Simulation summary

r2SCAN+rVV10 gives the orthorhombic C8O4Se2 (120) surface (Pnnm, no. 58) an E_surf of 0.19 J/m².
DFT (r2SCAN) predicts that the orthorhombic CaInPt (010) surface (Pnma, no. 62) (remark: on (010), O next to Ca, H to Ca and Pt) has an activation barrier E_a for H2O(ads) dissociation calculated with the r2SCAN functional of 0.11 eV and a r²SCAN transition state energy for dissociative chemisorption of H2O of -0.859 eV.